Simulation summary

At the DFT-r2SCAN level, AcFeN2 in P3121 shows a maximum spin moment within an atomic sphere of 3.00 μB. According to DFT-r2SCAN, BaRhAsO6 in P312 has a single-crystal elastic constant C11 of 223 GPa, a single-crystal elastic constant C12 of 113 GPa, a single-crystal elastic constant C13 of 57.1 GPa, a single-crystal elastic constant C33 of 127 GPa, a single-crystal elastic constant C44 of 35.5 GPa and a single-crystal elastic constant C15 of 17.9 GPa. According to DFT-r2SCAN, Ba5CaMg6 in Immm has a wavelength of the reflectance dip of 740 nm and a reflectivity at the bottom of the spectral dip of 49 %. According to DFT-r2SCAN, FePt5Sb in P4/mmm (remark: metallic, and in good metals electrons carry most of the heat) has a ratio of bulk to shear moduli (K/G) of 2.75, a compressional wave velocity of 4.28 km s⁻¹, a S-wave velocity V_S of 2.12 km s⁻¹, an average sound speed v_avg of 2.37 km s⁻¹, a θ_Debye of 277 K and a κ_L,min of 0.72 W/(m·K). According to DFT-r2SCAN, Ru2Zn3 in P4132 has a Bader volume averaged over Ru sites of 16.1 Å3 and a Bader volume averaged over Zn sites of 12.9 Å3. At the DFT-r2SCAN level, Ca3Ir2Ga4 in C2/m shows a Ca-3d N(E_F) per eV per Ca atom of 0.31, an Ir-5d N(E_F) per eV per Ir atom of 0.36, a Ga-4s N(E_F) per eV per Ga atom of 0.031 and a Ga-4p N(E_F) per eV per Ga atom of 0.34. At the r²SCAN+U+rVV10 level, KSrMnCl5 in C2/c shows a m* of holes at 7° from the normal to (100) of 2.3 m0, a hole eff. mass (b direction) of 5.0 m0 and a hole effective mass m_h* at 7° from [001] of 6.8 m0. According to DFT-HSE06, Ni9SnGe2 in P4/mmm has a magnitude of the largest Ni magnetic moment within atomic spheres of 0.39 μB.